DFT results

compound, symmetry, method, DOS within ~0.2 eV of EF [states/eV per atom], average Fermi velocity [10⁵ m/s]
HfSeTe, P3m1, optB86b-vdW, 0.194, 3.922